Simulation summary

At the PET-OMAD-S+D3(BJ) (machine-learned potential) level, ordered Hf0.25Zr0.75O2 in Pmm2, No. 25 (under uniaxial strain of -1.2% in the [001] direction) shows a strain energy Es of 1.411 meV per atom and a σ (uniaxial, tension positive) of -3.704 GPa.

At the SevenNet-l3i5 (machine-learned potential) level, In2GeSiO7 in Cm (+1% biaxial strain in the (010) plane) shows a strain energy Es of 1.493 meV per atom and a direction-averaged in-plane stress σip (positive for tension) of 1.869 GPa.

According to PET-OMat-S (machine-learned potential), Nb2VRe in P2/m (+1% uniaxial strain along [010]) has a strain energy Es of 0.834 meV per atom and a σ (uniaxial, tension positive) of 1.609 GPa.

According to DFT-PBEsol, Ba2NdSbO6 in R-3, No. 148 (under uniaxial strain of -3.6% in the [0001] direction) (remark: doubtful: the cell may not be fully relaxed) has a strain energy Es of 9.866 meV per atom and a σ (uniaxial, tension positive) of -5.557 GPa.

According to DFT-PBE, high-temperature clinoenstatite (MgSiO3) (under uniaxial strain of -1% in the [001] direction) has a strain energy Es of 0.659 meV per atom and a σ (uniaxial, tension positive) of -1.721 GPa.

According to MACE-MPA-0 (machine-learned potential), ordered Hf0.25Ti0.75O2 in P-4m2, No. 115 ([110]–[001] shear strain: +6.75%) (remark: doubtful: the cells may differ in a second way, such as a distortion that only some of them made, so their differences needn't come from the stated change) has a strain energy Es of 7.503 meV per atom.

According to DFT-PBEsol, Y2CoAgBi2 in R3m, No. 160 (-2% (0001) biaxial strain) has a strain energy Es of 9.004 meV per atom and a direction-averaged in-plane stress σip (positive for tension) of -3.126 GPa.

At the GFN1-xTB (tight binding) level, TiO2 in P3221 (+0.8% biaxial strain in the (0001) plane) shows a strain energy Es of 0.401 meV per atom and a direction-averaged in-plane stress σip (positive for tension) of 0.472 GPa.

At the DFT-PBE level, Rb2MoO4 in C2/m (+2.25% uniaxial strain along [100], other dimensions held) (remark: doubtful: it includes the strain energy of another functional's geometry) shows a strain energy Es of -4.042 meV per atom.

At the DFT-PBEsol level, YSc5N6 in Pmmm, No. 47 (-1.6% (001) biaxial strain) shows a strain energy Es of 9.170 meV per atom and a direction-averaged in-plane stress σip (positive for tension) of -7.779 GPa.

At the DFT-PBE level, Zn5Ge in R32, No. 155 (+2.25% biaxial strain parallel to (0001), zero out-of-plane strain) (remark: doubtful) shows a strain energy Es of 8.096 meV per atom.

At the PBE+D3(BJ) level, rhombohedral Sb in R-3m, No. 166 (+2% biaxial strain parallel to (0001), zero out-of-plane strain) shows a strain energy Es of 9.612 meV per atom and a direction-averaged in-plane stress σip (positive for tension) of 2.447 GPa.

According to vdW-DF-cx, Mg3Cd2O5 in I4/mmm (+2.4% biaxial strain in the (100) plane, other dimensions held) has a strain energy Es of 13.27 meV per atom and a direction-averaged in-plane stress σip (positive for tension) of 7.322 GPa.

At the PET-MAD-S 1.6+D3(BJ) (machine-learned potential) level, half-Heusler TiPtGe in F-43m (+0.8% biaxial strain in the (001) plane) shows a strain energy Es of 1.370 meV per atom and a direction-averaged in-plane stress σip (positive for tension) of 1.635 GPa.

According to DFT-PBE, beta-Sn (+2% biaxial strain parallel to (001), zero out-of-plane strain) (remark: doubtful) has a strain energy Es of 7.895 meV per atom.

According to GFN1-xTB (tight binding), In5GaN6 in P3m1, No. 156 (under uniaxial strain of -2% in the [11-20] direction) has a strain energy Es of 1.816 meV per atom and a σ (uniaxial, tension positive) of -1.754 GPa.

At the DFT-PBEsol level, CsICl2 in R-3m (+3% shear strain between [0001] and [1-100]) shows a strain energy Es of 0.612 meV per atom and a shear stress of 0.186 GPa.

According to PET-OMat-S (machine-learned potential), a sheet of TaNbS2Se2 (uniaxial Δa/a0 = +1%, with a the shortest lattice vector) has a strain energy Es of 0.914 meV per atom and a uniaxial stress (tension positive) of 0.807 N/m.

According to DFT-PBEsol, Pb2SnSeTe2 in Cm, No. 8 (-2.25% (100) biaxial strain) has a strain energy Es of 5.984 meV per atom and a direction-averaged in-plane stress σip (positive for tension) of -1.363 GPa.

At the PET-OMAD-S (machine-learned potential) level, cubic BaZrO3 (-1.6% (110) biaxial strain) shows a strain energy Es of 7.285 meV per atom and a direction-averaged in-plane stress σip (positive for tension) of -5.119 GPa.

At the rigid-ion Morse (force field) level, BaSrTi2O6 in R3m (+1.5% biaxial strain in the (0001) plane) (remark: doubtful) shows a strain energy Es of 6.375 meV per atom and a direction-averaged in-plane stress σip (positive for tension) of 5.316 GPa.

At the MACE-MPA-0 (machine-learned potential) level, In2O3 in Pbcn (+6.75% shear strain between [010] and [100]) shows a strain energy Es of 12.92 meV per atom and a shear stress of 4.771 GPa.

At the DFT-PBE level, Hf2ZrCN2 in C2, No. 5 (+2.4% (001) biaxial strain) (remark: doubtful) shows a strain energy Es of 21.06 meV per atom.

According to DFT-PBEsol, Al6N3PAs2 in Cm (-4.5% uniaxial strain along [001], other dimensions held) has a strain energy Es of 17.65 meV per atom and a σ (uniaxial, tension positive) of -8.309 GPa.